First-principles data

| Formula | Case | Functional | Remark | Result |
|---|---|---|---|---|
| C diffusion along the coherent interface of Rh(111) with Ru(0001) | commensurate 1:1 supercell, rotated 0°, with Ru strained -0.6%/-0.6% | DFT (r2SCAN) | this method missed its lab check; an idealized interface | migration barrier of the interstitial C (along [-101]) 1.55 eV; migration barrier of the interstitial C (along [1-21]) 1.55 eV |
| C diffusion along the coincidence interface of Cu(111) with Al-terminated α-Al2O3(0001) | matched at 13:4 surface cells, rotated by 13.9°, Al2O3 strained by -4.2% and -4.2% | DFT (PBEsol) | the same calculation in r2SCAN missed its lab check; an idealized interface; the cell's two interfaces act on each other across the thin layer | migration barrier of the interstitial C (along [-101]) 0.64 eV; migration barrier of the interstitial C (along [1-21]) 0.64 eV |
| migration of C along a Σ3 [1-10](111) symmetric tilt grain boundary in fcc-Ir | - | DFT (PBEsol) | the same calculation in r2SCAN missed its lab check | migration barrier of the interstitial C (along [1-10]) 1.41 eV; migration barrier of the interstitial C (along [11-2]) 1.41 eV |
| C diffusion along the Σ17 (410)[001] symmetric tilt grain boundary in fcc Ag | - | DFT (PBEsol) | the same calculation in r2SCAN missed its lab check | migration barrier of the interstitial C (along [001]) 0.37 eV; migration barrier of the interstitial C (along [1-40]) 1.04 eV |
| C diffusion in bulk bcc Ta | - | DFT (PBEsol) | the same calculation in r2SCAN missed its lab check | migration barrier of the interstitial C 1.61 eV |